LDA predicts that a (100) slab of orthorhombic NiS2 (#58) (13.6 Å film) (remark: doubtful: it includes the strain energy of another functional's geometry) has a surface energy of 0.89 J/m².

HSE06 predicts that a neutral Pt-on-B antisite in Sr2CaPt6PdB2 (P-1) (36-atom cell) has a density of states within about 0.4 eV of the Fermi level of 0.273 states/eV per atom.